When LaGaN₂ [P3₁21, #152] (uniaxial strain ε = -2.4% along [0001]) is calculated with PBEsol, the volume is 15 Å³/atom. We ran HSE06 on Pt₃PdGe₄ [Pm, #6] and found that its volume is 16 Å³/atom. When BaTeCl₆ [C2, #5] is calculated with r²SCAN, the mean electron mass is 0.71 m_e. We ran SCAN+rVV10 on SnSe [Pm3̄m, #221] and found that its density of states within about 0.2 eV of the Fermi level is 0.481 states/eV per atom and its mean Fermi velocity is 6.833 10⁵ m/s. When Be₃CdCu₃S₇ [R3m, #160] is calculated with BEEF-vdW, the density of states within about 0.4 eV of the Fermi level is 0.461 states/eV per atom. When WPtS₃Te [P3m1, #156] is calculated with LAK (remark: doubtful: it includes the strain energy of another functional's geometry), the energy of formation is -0.3 eV/atom. We ran r²SCAN0 on MgHg₃Te₄ [P4̄3m, #215] and found that its calculated smallest direct gap is 1.518 eV. We ran HSE06+D3(BJ) on UO₂Br [Cmcm, #63] (uniaxial strain ε = +1.6% along [100]) and found that its calculated band gap is 2.4 eV.